Cu2SiS3 in Cmc21 was studied in HSE06 hybrid DFT, where its calculated E<sub>g</sub> equals 2.41 eV. Measurements on Cu2SiS3 (phase not stated) find a band gap of 2.56 eV.
CdBe<sub>31</sub>Te<sub>32</sub> in No. 215 was studied in HSE06 hybrid DFT, where its calculated E<sub>g</sub> equals 2.66 eV.
Within r2SCAN meta-GGA, Nd15Al16O48 in R32 (remark: 4f levels left out) is found to have a calculated E<sub>g</sub> of 0.00 eV.
Within HSE06 hybrid DFT, Rb(HNO<sub>3</sub>)<sub>3</sub>(NO<sub>3</sub>) in No. 173 is found to have a calculated E<sub>g</sub> of 5.44 eV.
SrMo2O4(AsO4)2 in P21/c was studied in HSE06 hybrid DFT, where its calculated E<sub>g</sub> equals 4.34 eV.
Sc<sub>2</sub>O<sub>2</sub>Se in No. 11 was studied in HSE06 hybrid DFT, where its calculated E<sub>g</sub> equals 2.99 eV.
Within r2SCAN meta-GGA, PdBi<sub>2</sub> in No. 58 is found to have a calculated E<sub>g</sub> of 0.00 eV. Experimentally, PdBi2 (α, C2/m) has a band gap of 0 eV (a metal, no gap).
ordered Rb<sub>0.5</sub>KNa<sub>0.5</sub>Mg<sub>3</sub>SnO<sub>6</sub> in No. 12 was studied in HSE06 hybrid DFT, where its calculated E<sub>g</sub> equals 5.05 eV.
Cs<sub>6</sub>Sb<sub>2</sub>Se<sub>7</sub> in No. 2 was studied in HSE06+D3, where its calculated E<sub>g</sub> equals 2.06 eV.
Cs<sub>3</sub>Mo<sub>3</sub>(PO<sub>4</sub>)(SO<sub>4</sub>)<sub>5</sub> in No. 1 was studied in r2SCAN+U, where its calculated E<sub>g</sub> equals 1.08 eV.
K<sub>24</sub>Bi<sub>7</sub>AuCl<sub>48</sub> in No. 2 was studied in HSEsol, where its calculated E<sub>g</sub> equals 2.20 eV.
Within HSE06 hybrid DFT, aluminium thiophosphate (AlPS<sub>4</sub>) in No. 82 is found to have a calculated E<sub>g</sub> of 3.59 eV.